* tungsten disulphide, ultrathin sheet, isotropic in-plane strain of -1%: r2SCAN meta-GGA energy difference ΔE with respect to the unstrained lattice 3.700 meV/atom, mean in-plane stress (σ_xx + σ_yy)/2 (negative in compression) -1.990 N/m
* CaZrSeO6 (P312, #149), biaxially strained by -0.8% in the (11-20) plane: r2SCAN meta-GGA energy difference ΔE with respect to the unstrained lattice 1.097 meV/atom, mean in-plane stress (negative in compression) -1.377 GPa
* URhGa5 (P4/mmm, #123), +2.4% [100] uniaxial strain: MACE-MPA-0 (machine-learned potential) energy difference ΔE with respect to the unstrained lattice 5.431 meV/atom, axial stress under uniaxial loading (tensile positive) 3.910 GPa
* zirconium(IV) molybdate (P-3m1, #164), -2% [11-20] uniaxial strain: rev-vdW-DF2 energy difference ΔE with respect to the unstrained lattice 1.160 meV/atom, axial stress under uniaxial loading (tensile positive) -1.148 GPa
* orthorhombic silicon(IV) selenide (Ibam, #72), (001) plane strained biaxially by +3%, remaining dimensions unchanged: DFT-LDA (remark: doubtful: it relaxed to a cell whose proportions differ from the given one's by over 8%) energy difference ΔE with respect to the unstrained lattice 2.457 meV/atom, mean in-plane stress (negative in compression) 0.693 GPa
* Sr3Cu2Zn2As4 (P-3m1, #164), biaxially strained by -1.2% in the (0001) plane: SevenNet-l3i5 (machine-learned potential) energy difference ΔE with respect to the unstrained lattice 2.515 meV/atom, mean in-plane stress (negative in compression) -1.487 GPa
* K5PdAgO2 (P4/mmm, #123), +1% [001] uniaxial strain: MACE-MPA-0 (machine-learned potential) energy difference ΔE with respect to the unstrained lattice 0.438 meV/atom, axial stress under uniaxial loading (tensile positive) 0.440 GPa
* Hf5C4O (R-3m), -3% uniaxial strain along [11-20], other dimensions held: r2SCAN meta-GGA (remark: doubtful) energy difference ΔE with respect to the unstrained lattice 17.62 meV/atom
* Cd2Hg4S3Se3 (Cm), -1.6% biaxial strain in the (100) plane: PET-MAD-S 1.6 (machine-learned potential) energy difference ΔE with respect to the unstrained lattice 1.560 meV/atom, mean in-plane stress (negative in compression) -0.569 GPa
* Ba2AlGaSn2H2 (P3m1), +1.5% uniaxial strain along [0001]: PET-OMAD-S (machine-learned potential) energy difference ΔE with respect to the unstrained lattice 0.561 meV/atom, axial stress under uniaxial loading (tensile positive) 0.521 GPa
* Ir3Si (I4/mcm, #140), (110) plane strained biaxially by -3%, remaining dimensions unchanged: PET-MAD-S 1.6 (machine-learned potential) energy difference ΔE with respect to the unstrained lattice 56.23 meV/atom, mean in-plane stress (negative in compression) -23.84 GPa
* Mg2Cd5STe6 (Cm, #8), +1% [010] uniaxial strain: PET-OMAD-S (machine-learned potential) energy difference ΔE with respect to the unstrained lattice 0.360 meV/atom, axial stress under uniaxial loading (tensile positive) 0.360 GPa
* Nb2CSe2 (R-3m, #166), (0001) plane strained biaxially by +2%, remaining dimensions unchanged: rev-vdW-DF2 energy difference ΔE with respect to the unstrained lattice 12.05 meV/atom, mean in-plane stress (negative in compression) 5.470 GPa
* triclinic magnesium pyrovanadate, biaxially strained by -1.5% in the (001) plane: r2SCAN meta-GGA energy difference ΔE with respect to the unstrained lattice 3.175 meV/atom, mean in-plane stress (negative in compression) -2.887 GPa
* FeZn2Al6 (P-62m, #189), biaxially strained by +0.5% in the (0001) plane: PET-OMat-S (machine-learned potential) energy difference ΔE with respect to the unstrained lattice 0.373 meV/atom, mean in-plane stress (negative in compression) 0.789 GPa
* ordered Hf0.75Ti0.25S2, ultrathin sheet, isotropic in-plane strain of +3%: r2SCAN meta-GGA energy difference ΔE with respect to the unstrained lattice 20.38 meV/atom, mean in-plane stress (σ_xx + σ_yy)/2 (negative in compression) 2.740 N/m
* Ti2CoNiSi2 (R3m, #160), biaxially strained by +3% in the (0001) plane: r2SCAN meta-GGA energy difference ΔE with respect to the unstrained lattice 16.72 meV/atom, mean in-plane stress (negative in compression) 5.919 GPa
* lithium hexahydridoplatinate(IV) (Fm-3m, #225), -1% [110] uniaxial strain: r2SCAN meta-GGA energy difference ΔE with respect to the unstrained lattice 0.094 meV/atom, axial stress under uniaxial loading (tensile positive) -0.636 GPa
* CdMgZn3O5 (P1, #1), -2.4% [010] uniaxial strain: PET-OMAD-S (machine-learned potential) energy difference ΔE with respect to the unstrained lattice 2.098 meV/atom, axial stress under uniaxial loading (tensile positive) -2.123 GPa
* In2AlPAs2 (Pm, #6), +2% strain along the [001] axis, no transverse cell relaxation: DFT (PBEsol) energy difference ΔE with respect to the unstrained lattice 3.758 meV/atom, axial stress under uniaxial loading (tensile positive) 2.367 GPa
* MoCo4Al5 (P4/mmm, #123), biaxially strained by +2.4% in the (001) plane: optPBE-vdW (remark: doubtful) energy difference ΔE with respect to the unstrained lattice 10.94 meV/atom
* MoNi5Al4 (P4/mmm, #123), (001) plane strained biaxially by +1.5%, remaining dimensions unchanged: PET-OMat-S (machine-learned potential) energy difference ΔE with respect to the unstrained lattice 5.973 meV/atom, mean in-plane stress (negative in compression) 5.051 GPa
* Mo2S2SeTe, sheet, +0.8% biaxial strain in its plane: DFT-LDA energy difference ΔE with respect to the unstrained lattice 1.480 meV/atom, mean in-plane stress (σ_xx + σ_yy)/2 (negative in compression) 1.168 N/m
* ordered Zr0.5Ti2.5S4 (Cmmm, #65), +1.5% [001] uniaxial strain: DFT (PBEsol) (remark: doubtful) energy difference ΔE with respect to the unstrained lattice 1.442 meV/atom